Al₃Au₄ (I4/mmm, no. 139), (110) facet, slab thickness = 4.9 Å | DFT-HSE06 (remark: doubtful: it includes the strain energy of another functional's geometry) | γ_surf: 0.66 J/m²
Hf4GeSi (P4/mcc), (101) surface, 8.1 Å film | DFT-HSE06 (remark: doubtful: it includes the strain energy of another functional's geometry) | γ_surf: 2.27 J/m²